PBE+D3(BJ) predicts that ZnPbPAs in P3m1 (remark: doubtful: it includes the strain energy of another functional's geometry) has a formation energy from the elements of 0.08 eV per atom.
DFT-LDA predicts that Sc6Se2Te7 in C2/m, #12 (remark: doubtful: it includes the strain energy of another functional's geometry) has a formation energy from the elements of -1.28 eV per atom.
PBE+U predicts that NaMgNiF6 in P-31c, #163 has a formation energy from the elements of -2.78 eV per atom.
rev-vdW-DF2 predicts that WSeTe in R3m, #160 has a formation energy from the elements of -0.21 eV per atom.